Calculated properties

We ran r2SCAN on the (100) surface of MgY2Cu2 (P4/mbm) (11.4 Å film) and found that its work function is 3.17 eV.
When the (100) face of tetragonal PdZn3 (#139) (film thickness 3.8 Å) is calculated with PBEsol (remark: doubtful), the DOS near EF (about ±0.2 eV) is 0.415 states/eV per atom.